Simulation summary

| formula | symmetry | theory | result |
|---|---|---|---|
| Sc5AuZn4 | P4/mmm | DFT-r2SCAN | unscreened plasma energy of free electrons 4.08 eV; least unscreened plasma energy over polarisations 3.47 eV; lowest plasmon 13.04 eV; sunlight absorbed by an opaque piece 48 %; daylight through a 10 nm film 32 %; width of hyperbolic range 0.00 eV |
| tetragonal CeScSi | I4/mmm, No. 139 | DFT-r2SCAN | unscreened plasma energy of free electrons 1.90 eV; least unscreened plasma energy over polarisations 1.38 eV; lowest plasmon 13.67 eV; sunlight absorbed by an opaque piece 52 %; daylight through a 10 nm film 29 %; width of hyperbolic range 0.00 eV |
| orthorhombic La2Rh3Ga5 | Ibam, No. 72 | DFT-r2SCAN | unscreened plasma energy of free electrons 2.52 eV; least unscreened plasma energy over polarisations 2.17 eV; lowest plasmon 13.62 eV; plasmonic quality −ε1/ε2 at 633 nm 0.06; sunlight absorbed by an opaque piece 45 %; daylight through a 10 nm film 31 % |
| orthorhombic Ba3Sn11 | Immm, No. 71 | DFT-r2SCAN | unscreened plasma energy of free electrons 3.92 eV; least unscreened plasma energy over polarisations 2.84 eV; lowest plasmon 11.54 eV; plasmonic quality −ε1/ε2 at 633 nm 0.32; sunlight absorbed by an opaque piece 32 %; daylight through a 10 nm film 17 % |
| tetragonal Hf4MnIr3 | I4/mmm, No. 139 | DFT-r2SCAN | unscreened plasma energy of free electrons 4.09 eV; least unscreened plasma energy over polarisations 3.75 eV; lowest plasmon 13.83 eV; sunlight absorbed by an opaque piece 44 %; daylight through a 10 nm film 21 %; width of hyperbolic range 0.00 eV |
| Zr3NiAl2N | Fd-3m | DFT-r2SCAN | unscreened plasma energy of free electrons 1.65 eV; lowest plasmon 17.40 eV; sunlight absorbed by an opaque piece 46 %; daylight through a 10 nm film 26 %; mean interband ε2 from 800 to 2500 nm 40 |
| CaSc2MgAu4 | R-3m | DFT-r2SCAN | unscreened plasma energy of free electrons 4.31 eV; least unscreened plasma energy over polarisations 4.25 eV; lowest plasmon 11.58 eV; plasmonic quality −ε1/ε2 at 633 nm 0.47; sunlight absorbed by an opaque piece 34 %; daylight through a 10 nm film 40 % |
| hexagonal ScAu2Zn3 | P6/mmm, No. 191 | DFT-r2SCAN | unscreened plasma energy of free electrons 4.31 eV; least unscreened plasma energy over polarisations 3.22 eV; lowest plasmon 8.82 eV; plasmonic quality −ε1/ε2 at 633 nm 0.19; sunlight absorbed by an opaque piece 37 %; daylight through a 10 nm film 33 % |
| monoclinic Sc2Hf3ZrN6 | C2/m, No. 12 | DFT-r2SCAN | unscreened plasma energy of free electrons 6.70 eV; least unscreened plasma energy over polarisations 6.18 eV; lowest plasmon 2.78 eV; width of clear window above plasmon 0.22 eV; plasmonic quality −ε1/ε2 at 633 nm 7.2; sunlight absorbed by an opaque piece 18 % |
| SrCa2LaAu4 | R-3m | DFT-r2SCAN | unscreened plasma energy of free electrons 4.67 eV; least unscreened plasma energy over polarisations 4.47 eV; lowest plasmon 2.58 eV; width of clear window above plasmon 0.00 eV; plasmonic quality −ε1/ε2 at 633 nm 1.2; sunlight absorbed by an opaque piece 34 % |
| HfZn | Pm-3m | DFT-r2SCAN | unscreened plasma energy of free electrons 2.78 eV; lowest plasmon 16.13 eV; sunlight absorbed by an opaque piece 44 %; daylight through a 10 nm film 17 %; mean interband ε2 from 800 to 2500 nm 30 |
| La3GaN | Imma | r2SCAN+rVV10 | unscreened plasma energy of free electrons 3.28 eV; lowest plasmon 11.34 eV; plasmonic quality −ε1/ε2 at 633 nm 0.22; sunlight absorbed by an opaque piece 45 %; daylight through a 10 nm film 29 %; width of hyperbolic range 0.00 eV |
| hexagonal AlTi4N2S | P-6m2, No. 187 | DFT-r2SCAN | unscreened plasma energy of free electrons 3.60 eV; least unscreened plasma energy over polarisations 2.47 eV; lowest plasmon 16.34 eV; sunlight absorbed by an opaque piece 43 %; daylight through a 10 nm film 23 %; width of hyperbolic range 0.00 eV |
| tetragonal MnRhPt2 | P4/mmm, No. 123 | DFT-r2SCAN | unscreened plasma energy of free electrons 5.09 eV; least unscreened plasma energy over polarisations 4.46 eV; plasmonic quality −ε1/ε2 at 633 nm 0.31; sunlight absorbed by an opaque piece 29 %; daylight through a 10 nm film 16 %; width of hyperbolic range 0.00 eV |
| Ti2PTe2 | R-3m | r2SCAN+rVV10 | unscreened plasma energy of free electrons 3.21 eV; least unscreened plasma energy over polarisations 1.62 eV; lowest plasmon 18.59 eV; sunlight absorbed by an opaque piece 53 %; daylight through a 10 nm film 26 %; width of hyperbolic range 0.00 eV |
| tetragonal CuIn5 | P4/mmm, No. 123 | DFT-r2SCAN | unscreened plasma energy of free electrons 9.21 eV; least unscreened plasma energy over polarisations 8.97 eV; lowest plasmon 11.47 eV; plasmonic quality −ε1/ε2 at 633 nm 2.1; sunlight absorbed by an opaque piece 11 %; daylight through a 10 nm film 14 % |